Simulation summary

Compound & Space group & Case & Functional & Remark & Result & measured \\
\hline
V$_2$AlC & No. 160 & - & hybrid DFT (HSE06) & doubtful: it includes the strain energy of another functional's geometry & energy per atom referenced to the P63/mmc structure 9.74 meV per atom & - \\
Au$_4$CuIn & No. 216 & - & MACE-MPA-0 (machine-learned potential) & - & frequency of the lowest Γ-point optical mode (negative values denote imaginary frequencies) -64.69 cm^-1 & - \\
HfSn$_2$SiO$_8$ & No. 59 & - & MACE-MPA-0 (machine-learned potential) & - & formation energy -2.5 eV per atom & - \\
Mg$_2$AgF$_5$ & No. 63 & biaxial ε$_∥$ = +1%, (001) plane & hybrid DFT (HSE06) & - & calculated lowest direct bandgap 4.329 eV; strain energy 1.008 meV per atom; direction-averaged in-plane stress σ$_{ip}$ (positive for tension) 1.262 GPa & - \\
Ag2Se & Cmcm & - & DFT (r2SCAN) & - & CBM effective mass 0.24 m₀ & Ag2Se (P212121): electron mass = 0.19 m_e (in equilibrium with silver) \\
BaCaRh4In2 & P2/m & +2.4% biaxial strain in the (001) plane & DFT-PBEsol & - & V/N 24 Å³/atom & - \\
NiAg4 & Immm & - & SevenNet-l3i5 (machine-learned potential) & - & frequency of the lowest Γ-point optical mode (negative values denote imaginary frequencies) 62.15 cm^-1 & - \\
Rh$_4$P$_4$Se$_3$S & No. 146 & - & SCAN & - & V/N 16 Å³/atom & - \\
Gd$_2$SbO$_2$ & No. 139 & fixed Sc$_2$SbO$_2$ cell & DFT (r2SCAN) & - & electronic DOS in a window of about ±0.2 eV centered on the Fermi energy 0.123 states/eV per atom; spin polarization near the Fermi level 0.29 %; largest local magnetic moment (spin contribution) 6.740 μ_B & - \\
CoIr$_3$ & No. 221 & - & PET-OMAD-S (machine-learned potential) & - & V/N 13 Å³/atom & - \\
Ga$_6$Te$_2$Se$_3$S & No. 156 & - & rev-vdW-DF2 & - & frequency of the lowest Γ-point optical mode (negative values denote imaginary frequencies) 13.42 cm^-1 & - \\
stannite Cu$_2$HgGeS$_4$ & - & - & DFT (r2SCAN) & - & calculated bandgap energy 0.3 eV & Cu2HgGeS4 (high-temperature orthorhombic, Pmn21): band gap = 1.6 eV \\